Calculated properties

Crystal, System, Method, Seebeck coefficient S at T = 600 K and doping concentration 1e+18 cm⁻³ [uV/K], Seebeck coefficient S at T = 600 K and doping concentration 1e+19 cm⁻³ [uV/K], Seebeck coefficient S at T = 600 K and doping concentration 1e+20 cm⁻³ [uV/K], Seebeck coefficient S at T = 600 K and doping concentration 1e+21 cm⁻³ [uV/K]
potassium dawsonite (KAl(CO3)(OH)2), holes, r2SCAN + spin-orbit coupling, 769, 571, 373, 181